Ag5InGe in P4/mmm by WC => density of states within about 0.2 eV of the Fermi level 0.354 states/eV per atom
CdCo2P2 in I4/mmm by DFT (LDA) => density of states within about 0.2 eV of the Fermi level 0.583 states/eV per atom